First-principles data

With DFT-r2SCAN, we obtain for monoclinic Np$_2$CrNa$_3$S$_6$ (space group C2/m, No. 12) a m(Cr) of 3.06 μB and a m(Np) of 3.58 μB. Calculations on monoclinic TaMgF$_6$ (space group C2/m, No. 12) with DFT-r2SCAN yield a m(Ta) of 0.40 μB.